formula & space group & case & method & remark & result \\
\hline
monoclinic Hf1 Pb1 S4 Tl2 & C2/c & neutral point defect V$_{Tl}$, 32-atom cell & PBEsol & - & calculated largest spacing between adjacent energy levels near the Fermi level 0.891 eV; calculated HOMO-LUMO energy gap ΔE$_{HL}$ 0.000 eV \\
Mg6CrNiO8 & P4/mmm & neutral O vacancy (next to 2 Cr and 4 Mg), 32-atom cell, from the pure elements & PBEsol & - & formation enthalpy 5.67 eV \\
TcSi & P213 & - & r2SCAN+rVV10 & - & electronic density of states near the Fermi level (within about 0.4 eV) 0.659 states/eV per atom \\
As2 S2 Se1 & - & point defect Zn$_{As}$ (site 2 of 2) in a sheet, 1 in 8 & WC & doubtful & electron affinity (EA) 5.36 eV \\
tetragonal Mo2 Pt1 Rh1 & P4/mmm & neutral point defect Pt$_{Rh}$, 32-atom cell, from the pure elements & r2SCAN & - & formation enthalpy -0.09 eV \\
orthorhombic Al3 Cu1 La1 & Fmm2 & - & SG4 & - & calculated E$_{g}$ 0.00 eV \\
rhombohedral B1 Y1 & R$\bar{3}$m & point defect Ga$_{B}$, 1 in 14 & HSE06 & - & substitution energy 0.66 eV \\
W3Mo2GeSi9 & Fmm2 & neutral W vacancy (next to 10 Si), 45-atom cell & r2SCAN+rVV10 & - & electronic density of states near the Fermi level (within about 0.4 eV) 0.121 states/eV per atom \\